Formula & Space group & Theory & Result \\
\hline
Ag$_2$RuBr$_6$ & R-3 & rVV10 & elastic stiffness constant C$_{44}$ 9.06 GPa; largest single-site spin moment (m$_{max}$) 1.077 Bohr magnetons; isotropic Poisson ratio (VRH) 0.329 \\
In6Si5 & R-3c & DFT-PBEsol & elastic stiffness constant C$_{44}$ 33.29 GPa; isotropic Poisson ratio (VRH) 0.270; polycrystalline longitudinal sound velocity 4.470 km/s; isotropic aggregate V$_S$ 2.509 km/s; Debye temperature from elastic constants 290.4 K \\